Q: What does PBEsol give for the (001) surface of orthorhombic PtSi in Pnma (12.0 Å film)?
A: The average DOS within approximately ±0.2 eV of the Fermi level is 0.331 states/eV per atom.

Task: estimate the PBEsol result for GeO4Ru(010) in Cmmm (12.7 Å film).
Answer: specific surface energy 1.4 J m-2

Q: What does PBE give for N substituting for O (site 4 of 5) in SiO2 in C2 (1 in 16) (remark: doubtful)?
A: The largest atomic spin magnetic moment is 0.283 Bohr magnetons.

Q: What does PBEsol give for TaRu3 in Pm-3m?
A: The average DOS within approximately ±0.4 eV of the Fermi level is 1.085 states/eV per atom.

Task: estimate the PBE result for a substitutional Pb impurity at the In site (Pb_In) in InN in F-43m (1 in 16) (remark: doubtful).
Answer: substitution energy 1.5 eV

Q: What does PET-OMAD-S (machine-learned potential) give for N2NbTi(001) in I41/amd (6.4 Å film)?
A: The specific surface energy is 1.1 J m-2.

Task: estimate the PBEsol result for a neutral Zn-on-Cd antisite in MgCdZn2S4 in P3m1 (32-atom cell, from the pure elements) (remark: doubtful: it includes the strain energy of another functional's geometry).
Answer: ΔE_f -0.3 eV

Q: What does r²SCAN give for chalcopyrite As2CdSi(110) (8.5 Å film)?
A: The ionization potential is 5.3 eV.

Task: estimate the PBE result for FeSi-type RuSi(001) in P213 (7.0 Å film).
Answer: specific surface energy 2.2 J m-2

Task: estimate the PBE0@PBE result for Al2AsP(11-20) in R3m (9.9 Å film).
Answer: ionization potential 6.3 eV

Task: estimate the r²SCAN result for CdSe3Zn2(10-10) in P63mc (10.6 Å film).
Answer: specific surface energy 0.3 J m-2

Task: estimate the GW (G0W0@PBE) result for GeSeSnTe in Pm.
Answer: calculated electronic band gap 0.7 eV

Q: What does optB88-vdW give for an atomically thin sheet of BrGe2N in Pmn21 (1 layer)?
A: The calculated electronic band gap is 1.2 eV.

Task: estimate the PBEsol result for GeNiRuSi in P21 (remark: without LO-TO splitting).
Answer: top zone-centre optical mode 380 cm⁻¹

Task: estimate the PBE result for P substituting for N (next to 3 Hf and 3 Zr) in HfZr2CN2 in P3m1 (25% P).
Answer: a-axis length 3.325 Å, lattice parameter c 8.319 Å, ⟨d_NN⟩ (dopant site, 6-fold coordination) 2.626 Å and lattice volume change on a per-atom basis 7.939 %

Task: estimate the PBEsol result for a substitutional B impurity (B_C) in C in I41/amd (under -1% of biaxial strain in the (001) plane, 1 in 32).
Answer: substitution energy 1.2 eV

Q: What does PET-OMat-S (machine-learned potential) give for CInNbTi in P-6m2?
A: The average volume per atom is 16 A^3/atom.

Q: What does r2SCAN+D3(BJ) give for a sheet of 1T-HfS2 in P-3m1 (1 layer)?
A: The cleaving energy is 0.3 J m-2.

Q: What does revTPSS give for Fe2P-type FeMnP?
A: The magnetic moment per atom is 1.4 Bohr magnetons per atom.

Task: estimate the PBEsol result for zinc-blende SiGe in F-43m.
Answer: calculated electronic band gap 0.5 eV
Measurements on Si0.5Ge0.5 (alloy, amorphous) find an optical gap of 1.45 eV (film, hydrogenated a-Si,Ge:H, about 50 at.% Ge, glow discharge, Tauc plot).

Q: What does LDA give for Sn3PbS4 in Pm-3m (remark: doubtful: the cell and its end members may not have kept one structure)?
A: The enthalpy of mixing ΔH_mix from the Fm-3m end members PbS and SnS is 5.880 meV per atom.

Task: estimate the PBE+D3 result for LaLuO3 in P3m1 (remark: doubtful: it includes the strain energy of another functional's geometry).
Answer: formation enthalpy -3.4 eV per atom

Q: What does r²SCAN give for hcp Fe in P63/mmc?
A: The average DOS within approximately ±0.2 eV of the Fermi level is 1.135 states/eV per atom and the average Fermi velocity is 3.887 10⁵ m/s.

Task: estimate the PBE result for the (10-10) surface of wurtzite AlAs in P63mc (10.4 Å film).
Answer: E_vac − E_CBM 3.6 eV
Experiment gives AlAs (F-43m) an electron affinity of 3.5 eV (approximate value).

Q: What does PBEsol give for a neutral Ga vacancy (site 2 of 2) in Ga3AlN2As2 in Cmm2 (32-atom cell)?
A: The maximum host-atom displacement is 0.597 Å.

Q: What does PBE0@PBE give for the (110) surface of zinc-blende InP in F-43m (4.2 Å film)?
A: The calculated electronic band gap is 3.2 eV.
In experiments on bulk InP (zinc blende, F-43m), the band gap is 1.34 eV (300 K).

Q: What does PBE give for GeNi2Si in P21/m?
A: The a-axis length is 5.292 Å, the unit-cell parameter b is 3.405 Å, the lattice parameter c is 5.769 Å, the calculated density is 6.967 g/cm^3, the mean nearest-neighbour (NN) spacing is 2.317 Å and the β (conventional cell) is 90.03 deg.

Q: What does rVV10 give for MoSi4Ti(110) in F222 (8.2 Å film)?
A: The calculated electronic band gap is 0.0 eV.

Q: What does PBEsol give for MoW(010) in Cmmm (11.2 Å film) (remark: doubtful: it includes the strain energy of another functional's geometry)?
A: The specific surface energy is 3.3 J m-2.

Q: What does PBE give for HfSe2(001) in P21/c (9.7 Å film) (remark: doubtful: it includes the strain energy of another functional's geometry)?
A: The specific surface energy is 0.6 J m-2.

Q: What does PBE give for half-Heusler PtSbY(110) (4.6 Å film)?
A: The ionization potential is 3.5 eV.

Q: What does r²SCAN give for the (010) surface of BeZn2S2Se in Imm2 (5.6 Å film)?
A: The mean nearest-neighbour (NN) spacing is 2.185 Å, the geometric slab thickness excluding atomic radii is 3.725 Å and the min. internuclear distance is 2.115 Å.